formula & symmetry & case & method & calculated band gap [eV] & experiment \\
\hline
alpha-quartz SiO2 & P3121 & - & HSE06@PBE & 7.67 & band gap = 9.0 eV (quartz, approximate) \\
epsilon-TiH$_2$ & I4/mmm, #139 & at 6 GPa & DFT-PBEsol & 0.00 & TiH2 (phase not stated) at ambient pressure: band gap = 0 eV (a metal, no gap) \\
tetragonal ordered ZnS$_{0.5}$Te$_{0.5}$ & P$\bar{4}$m2, #115 & (001) biaxial strain, ε$_∥$ = +3%, ε$_⊥$ = 0 & DFT (LDA) & 0.77 & unstrained ZnS0.5Te0.5 (alloy): band gap = 2.36 eV \\
tetragonal potassium lithium selenide KLiSe & P4/nmm, #129 & - & GW (G0W0 from PBEsol) & 4.10 & - \\
cubic LuIr intermetallic & Pm$\bar{3}$m, #221 & using the ScIr cell parameters & DFT-HSE06 & 0.00 & - \\
HfTa2C3 & P-3m1 & - & rev-vdW-DF2 & 0.00 & - \\
cubic perovskite KMgF$_3$ & - & biaxially strained by +2.4% in the (001) plane & GW (G0W0 from PBE) & 11.12 & - \\
trigonal La$_3$Cd$_2$Hg intermetallic & P$\bar{3}$m1, #164 & - & DFT (LDA) & 0.00 & - \\
KNa3H4 & Pm-3m & - & GW (G0W0 from PBEsol) & 5.14 & - \\
CsCl-type LuHg & Pm$\bar{3}$m, #221 & - & DFT-PBEsol & 0.00 & - \\
monoclinic ordered Sr$_{0.5}$Ca$_{0.5}$Mg$_2$Sb$_2$ & C2/m, #12 & - & HSE03 & 1.26 & - \\
half-Heusler LuNiSb & F$\bar{4}$3m, #216 & - & DFT-PBEsol & 0.20 & - \\